- antipolar orthorhombic (Pbca) ZrO2 with Al on 6.25% of the cation sites and V on 6.25% of the cation sites, stress-free, one quasi-random Zr28Al2V2O64 cell: r2SCAN (remark: not checked against measurements) energy above the monoclinic phase 74.2 meV per formula unit
- NiAl [Pm-3m], kink in a step parallel to the [1-11] direction on the (110) facet, unreconstructed (6 5 -2) vicinal slab, 8.3 Å between kinks, 7.7 Å terraces, kink with a deficit of 0.5 Al atoms relative to the crystal and its terraces, 11-fold coordinated Al (neighbours within 2.98 Å): PBEsol displacement Δz from the ideal bulk site along the outward normal of the vicinal surface 0.15 Å, average bond length change relative to bulk 1.2 %
- thermal ALD of TiSi2 on Si-terminated C49-TiSi2(021) (axes a < c < b) from Ti(N(CH3)2)3Cp, then SiH2Cl2, doses: 10 Pa for 2 s then 100 Pa for 10 s, with 5 s purges: a mean-field microkinetic model on r2SCAN+rVV10//rev-vdW-DF2 (worse than guessing on published processes) (remark: this model missed its lab check; the model has no sink for the precursor's carbon, so any that stays limits growth; some by-products' volatility is assumed; no growth of TiSi2, with solid Si3N4 favoured; that may be false, as this functional puts deposition too far uphill) net Si gain per ALD cycle at a substrate temperature of 100 °C 0.00 atoms/nm², net Ti gain per ALD cycle at a substrate temperature of 100 °C 0.00 atoms/nm²
- cluster of 2 Re atoms on the bare RuAl(110) surface, most stable cluster geometry obtained, surface reaction not included: r2SCAN+rVV10 (remark: this method missed its lab check; the program warned about an electronic state; the slab's magnetism may be an artefact) energy per atom to break the cluster up completely into isolated adatoms on the surface 0.37 eV, single-atom removal energy, referenced to an isolated adatom on the surface 0.73 eV, energy per metal atom referenced to the bulk phase of the metal 1.96 eV, binding energy per atom relative to free atoms (positive = bound) 6.00 eV
- NH2NH adsorbed on Mo(321) precovered with 5.4 I per nm², 1.11 nm² cell: r2SCAN+rVV10//rev-vdW-DF2 (remark: the same calculation in rev-vdW-DF2 missed its lab check on clean surfaces; the layer rearranges into a higher form than its reference, and a lower one may exist) formation energy w.r.t. NH3(g) + H2(g) 0.63 eV, weakening of adsorption relative to the clean surface (positive if weaker) 0.98 eV
- GaAs, vacancy–sulfur complex (V_As–S_As), net spin moment: 0 μB for charge 0, 1 μB for charge -1: HISS (remark: the same atoms are lower as another defect; it has rearranged away from the named sites; this method missed its lab check) acceptor ionization energy (−/0) 0.90 eV, acceptor level (−/0) below Ec 0.81 eV
- amorphous InGaZnO4 of low density (5.24 g/cm³), Ga atom (bonded to 4 O; 3.78 Å from the defect) at an O vacancy with one H 3.1 Å away (charge -1; as H on metal; the missing O was bonded to 1 In, 2 Ga and 1 Zn; the metals nearest to the vacant site are Zn at 1.6 Å, In at 2.0 Å, Ga at 2.3 Å, In at 3.2 Å and Ga at 3.4 Å): HSE06 on r2SCAN geometries (remark: such values missed their lab check; a learned potential made the glass; it may ionize in a larger cell; metals trap two of the electrons, and in HSE06 such forms are almost never as stable as charge +1) nuclear quadrupole coupling constant C_Q of ⁷¹Ga 14.2 MHz
- wurtzite GaN [P63mc], In on Ga's site next to a vacancy of Ga, charge -2, spin 1/2, about Cs symmetry, nucleus: Ga with 4 N at 1.85 to 1.99 Å, 3.84 Å from the atom with the most spin, mean of 2 alike: HSE06 (remark: the isotropic part lacks core polarization) gallium-69 contact hyperfine constant -6.34 MHz, ⁶⁹Ga anisotropic hyperfine parameter b (A∥ = a + 2b) 0.29 MHz